Computed values

Calculations on the recoil ejection of IrO from the surface of Ir(111), with a quarter layer of O in fcc hollows (2×2) (kick along the outward normal to the group IrO as a whole with ligands that it shared with its neighbours, which has 9 Ir-Ir and 2 O-Ir bonds to the surface and whose Ir lies 1.22 Å below the highest atom, 1.02 nm² cell at 0 K, one trajectory after a recoil of 9.908 eV) with r2SCAN molecular dynamics yield a kinetic energy of IrO along the surface normal at t = 202.57 fs of 0.95 eV and a kinetic energy of IrO along the surface normal at t = 258.25 fs of 0.80 eV.